We ran r²SCAN on ordered Hg<sub>0.2</sub>Cd<sub>0.8</sub>Te (R3m) and found that its net moment is 0.00 μB/atom.

We ran r2SCANh on scheelite-type SrMoO<sub>4</sub> and found that its net moment is 0.00 μB/atom.

When the calcium aluminum tin arsenide CaAl<sub>2</sub>SnAs<sub>4</sub> (I-42m) is calculated with r2SCAN+rVV10, the net moment is 0.00 μB/atom.

When intermetallic Ti<sub>6</sub>Zn<sub>5</sub>In (P4/mmm) is calculated with r²SCAN, the net moment is 0.00 μB/atom.

We ran r²SCAN on the palladium copper telluride Pd<sub>12</sub>Cu<sub>6</sub>Te (R-3) and found that its net moment is 0.00 μB/atom.

We ran r2SCAN+rVV10 on Li<sub>2</sub>Ga<sub>2</sub>SiS<sub>6</sub> (Fdd2) and found that its net moment is 0.00 μB/atom.

We ran HSE06 on the cesium lithium zinc sulfide CsLiZnS<sub>2</sub> (I-4m2) and found that its net moment is 0.00 μB/atom.

When AgCd<sub>2</sub>AlSe<sub>2</sub>S<sub>2</sub> (Cm) is calculated with r2SCAN+rVV10, the net moment is 0.00 μB/atom.